DFT results

Formula & Space group & Method & Result \\
\hline
Y3Au4Ge2Si2 & Immm & DFT (r2SCAN) & D(EF) with spin-orbit interaction 0.17 per eV per atom \\
As3Ca2PPd4 & No. 115 & DFT (r2SCAN) & ΔEf -0.78 eV/atom \\